According to GGA-PBEsol, AlGa2SbO7 (Cm) has a formation enthalpy of -1.85 eV/atom. At the AFQMC level, alpha-gallium nitride shows an E_coh of 4.608 eV/atom. Experiment gives GaN (P63mc) a cohesive energy of 4.48 eV per atom (wurtzite). According to GGA-PBEsol, AuLuTe2 (R-3m) (remark: without LO-TO splitting) has a highest optical phonon frequency at Γ of 209 cm^-1. According to vdW-DF3-opt2, Sn4PbO9 (C2) has a hole conductivity effective mass (directional harmonic mean) of 2.161 m_0.